{"formula": "Ga2AlInO6", "sg": "R3, No. 146", "xc": "LAK", "remark": "doubtful: it includes the strain energy of another functional's geometry", "ΔE_mix vs. R32 GaAlO3 and R32 GaInO3 [meV per atom]": 7.445}